Computed values

According to RPBE//rev-vdW-DF2, NH2/Ru(10-15) with 1.8 acac nm⁻² preadsorbed (1.69 nm² cell, acac: acetylacetonate) (remark: the same calculation in rev-vdW-DF2 missed its lab check on clean surfaces) has a ΔE_f [NH3(g)/H2(g) reference] of -0.51 eV.

According to rev-vdW-DF2, CHCHCHC adsorbed on the Al/Ru termination of RuAl(110) (remark: this method missed its lab check) has a ΔE_f [CH4(g)/H2(g) reference] of 3.97 eV.